First-principles data

wurtzite GaN (P6₃mc), Fe substitutional on Ga neighboring a Li substitutional on Ga, charge -2, spin 5/2, about Cs symmetry, nucleus: Ga with 4 N at 1.93 to 1.96 Å, 3.18 Å from the atom with the most spin, mean of 2 alike / r²SCAN on HSE06 geometries / ⁶⁹Ga quadrupole coupling constant: -6.33 MHz / net spin within the atom's Voronoi cell: 0.009 electrons